First-principles data

* ζ-Nb<sub>2</sub>O<sub>5</sub>, niobium-site platinum: DFT-HSE06 (remark: a lower state may be missing; a further charge may be stable) lowest value of q among the stable charge states -3 e
* ordered Mg<sub>0.5</sub>Zn<sub>0.5</sub>Se (P-4m2), magnesium-site tantalum, ordered phase of the alloy: DD-RSH-CAM (remark: a charge may not be stable) lowest value of q among the stable charge states -1 e
* ordered In<sub>0.5</sub>Al<sub>0.5</sub>P (P-4m2), molybdenum at an interstitial site: DFT-HSE06 (remark: a lower state may be missing; this method missed its lab check) lowest value of q among the stable charge states 0.00 e
* ordered AlSb<sub>0.125</sub>As<sub>0.875</sub> (F-43m), aluminum-site iridium, ordered-alloy host, Wyckoff position 16e, coordinated by 3 As and 1 Sb (mean bond length 2.49 Å): DD-RSH-CAM lowest value of q among the stable charge states -1 e
* Zn2SnO4 (P4122), As on O's site, on the 8d site with 3 Zn + 1 Sn neighbours at a mean 2.04 Å: DFT-HSE06 (remark: a lower state may be missing; not checked against measurements) lowest value of q among the stable charge states -1 e
* Si2CN4 (Aea2), Cd on C's site: DFT-HSE06 (remark: a further charge may be stable) lowest value of q among the stable charge states -2 e
* GaAl7N8 (Cm), interstitial Cr, an ordered alloy: DD-RSH-CAM (remark: a lower state may be missing; a charge may not be stable; this method missed its lab check) lowest value of q among the stable charge states -2 e
* ordered In<sub>0.25</sub>Al<sub>0.75</sub>P (P-43m), magnesium at an interstitial site, ordered phase of the alloy: DFT-HSE06 (remark: a lower state may be missing; a further charge may be stable; the guest may have taken a host atom's site; this method missed its lab check) lowest value of q among the stable charge states 0.00 e
* orthorhombic YF<sub>3</sub> (Pnma), phosphorus at an interstitial site: r2SCAN with HSE06 band edges (remark: a lower state may be missing; a charge may not be stable; a further charge may be stable; the carriers may be the host's own) lowest value of q among the stable charge states -5 e
* rhombohedral Bi<sub>2</sub>Se<sub>3</sub>, palladium at an interstitial site: r2SCAN+rVV10 with HSE06 band edges (remark: a lower state may be missing; a further charge may be stable; this method missed its lab check) lowest value of q among the stable charge states 0.00 e
* C-type Sc<sub>2</sub>O<sub>3</sub>, nitrogen at an interstitial site: DFT-HSE06 (remark: a lower state may be missing; the guest may have taken a host atom's site; a further charge may be stable; this method missed its lab check) lowest value of q among the stable charge states -3 e
* α-quartz GeO<sub>2</sub>, germanium-site gold: DD-RSH-CAM (remark: a further charge may be stable) lowest value of q among the stable charge states -3 e
* luzonite Ga<sub>0.75</sub>Al<sub>0.25</sub>As (P-43m), chromium at an interstitial site, ordered phase of the alloy: DD-RSH-CAM (remark: a lower state may be missing; this method missed its lab check) lowest value of q among the stable charge states 0.00 e
* ordered In<sub>0.125</sub>Al<sub>0.875</sub>N (Cm), aluminum-site rhenium, atomically ordered alloy, substitution at the 4b Wyckoff site, 4 neighbouring N atoms, average site–N distance 1.90 Å: r2SCAN with HSE06 band edges lowest value of q among the stable charge states -1 e
* GaAlSb2 (P-4m2), interstitial Mg, an ordered alloy: DD-RSH-CAM (remark: a further charge may be stable; a lower state may be missing; the guest may have taken a host atom's site; this method missed its lab check) lowest value of q among the stable charge states 0.00 e